First-principles data

a-HfO<sub>2</sub> (6.7 F/nm²), surface Hf atom (bonded to 3 O and 3 F, and to O of the adsorbate; 2.5 Å below the adsorbate-free surface's top heavy atom) beside reacted acetic acid (split into C2H3O2 (on Hf) and H (on O)), surface concentration Γ = 0.84 nm⁻²
functional: HSE06 ΔSCF on r2SCAN+rVV10 geometries
remark: its lab check passed, but had no case like this; one small patch, and a learned potential made the glass; the surface is metastable, as it has a lower form; its calibration, in a metal, may not carry over; other products may be lower; less sure for a transition metal in a compound
Hf 4f7/2 core-level binding energy (CLBE, from the surface's pre-adsorption vacuum level, aligned to one measured peak): 22.92 eV

hydroxylated α-Al2O3(1-102), with 4.1 terminal OH and 4.1 bridging OH per nm², Hf atom (in Cl3Hf; bonded to 3 Cl, and to 3 O of the surface) of the adsorbed product of the step O-H* + HfCl4 → O-HfCl3* + HCl, coverage 0.82 per nm²
functional: HSE06 ΔSCF on r2SCAN+rVV10 geometries
remark: its lab check passed, but had no case like this; its calibration, in a metal, may not carry over; the product may have lower forms; less sure for a transition metal in a compound
Hf 4f7/2 core-level binding energy (CLBE, from the surface's pre-adsorption vacuum level, aligned to one measured peak): 22.58 eV

hydroxylated MgO(111), with 13.1 bridging OH per nm², Hf atom (in Cl3Hf; bonded to 3 Cl, and to 3 O of the surface) of the adsorbed product of the step O-H* + HfCl4 → O-HfCl3* + HCl, coverage 1.09 per nm²
functional: PBEsol ΔSCF on r2SCAN+rVV10 geometries
remark: its lab check passed, but had no case like this; its calibration, in a metal, may not carry over; the product may have lower forms; less sure for a transition metal in a compound
Hf 4f7/2 core-level binding energy (CLBE, from the surface's pre-adsorption vacuum level, aligned to one measured peak): 19.04 eV

Si<sub>3</sub>N<sub>4</sub>(0001) (β phase, NH<sub>2</sub>: 6.0 nm⁻², NH: 6.0 nm⁻²), Hf atom (in C6H19HfN4; bonded to 3 N, and to 2 N of the surface) of the adsorbed product of the step N-Hf(NEtMe)3* + N2H4 → N-Hf(NEtMe)2(NHNH2)* + HNEtMe (earlier: Hf(NEtMe)4 binds at N-H and loses NEtMe as HNEtMe), surface concentration Γ = 0.67 nm⁻²
functional: PBEsol ΔSCF on r2SCAN+rVV10 geometries
remark: its lab check passed, but had no case like this; its calibration, in a metal, may not carry over; the product may have lower forms; less sure for a transition metal in a compound
Hf 4f7/2 core-level binding energy (CLBE, from the surface's pre-adsorption vacuum level, aligned to one measured peak): 18.85 eV

SiO<sub>2</sub>(101) (α-cristobalite, single SiOH: 4.9 nm⁻²), Hf atom (in C7H12HfNO2; bonded to 2 O, N and 5 C, and to O of the surface) of the adsorbed product of the step O-Hf(C5H5)(NMe2)2* + H2O2 → O-Hf(C5H5)(NMe2)(OOH)* + HNMe2 (earlier: HfCp(NMe2)3 binds at O-H and loses NMe2 as HNMe2), surface concentration Γ = 0.61 nm⁻²
functional: r2SCAN ΔSCF on r2SCAN+rVV10 geometries
remark: its lab check passed, but had no case like this; its calibration, in a metal, may not carry over; the product may have lower forms; less sure for a transition metal in a compound
Hf 4f7/2 core-level binding energy (CLBE, from the surface's pre-adsorption vacuum level, aligned to one measured peak): 21.42 eV

clean Ir(111) surface, Hf atom (bonded to 4 I, and to 4 Ir of the surface) of intact adsorbed HfI4, surface concentration Γ = 0.98 nm⁻²
functional: PBEsol ΔSCF on r2SCAN+rVV10 geometries
remark: its lab check passed, but had no case like this; partly dissociated, with a bond stretched by over 18%; its calibration, in a metal, may not carry over; at best metastable, as a reacted form is lower; less sure for a transition metal in a compound
hafnium 4f7/2 electron binding energy below the Fermi level after calibration against a single experimental peak: 15.31 eV

OH-terminated anatase TiO<sub>2</sub>(001) (4.7 terminal OH nm⁻²), Hf atom (in Cl3Hf; bonded to 3 Cl, and to 2 O of the surface) of the adsorbed product of the step O-H* + HfCl4 → O-HfCl3* + HCl, surface concentration Γ = 0.78 nm⁻²
functional: HSE06 ΔSCF on r2SCAN+rVV10 geometries
remark: its lab check passed, but had no case like this; the real surface's full reconstruction is left out; its calibration, in a metal, may not carry over; the product may have lower forms; less sure for a transition metal in a compound
Hf 4f7/2 core-level binding energy (CLBE, from the surface's pre-adsorption vacuum level, aligned to one measured peak): 22.38 eV

clean (110) surface of InP, Hf atom (in C6H18HfN3; bonded to 3 N, and to P of the surface) of the adsorbed product of the step Hf(NMe2)4 → Hf(NMe2)3* + NMe2*, surface concentration Γ = 0.68 nm⁻²
functional: PBEsol ΔSCF on r2SCAN+rVV10 geometries
remark: its lab check passed, but had no case like this; its calibration, in a metal, may not carry over; the product may have lower forms; less sure for a transition metal in a compound
Hf 4f7/2 core-level binding energy (CLBE, from the surface's pre-adsorption vacuum level, aligned to one measured peak): 20.57 eV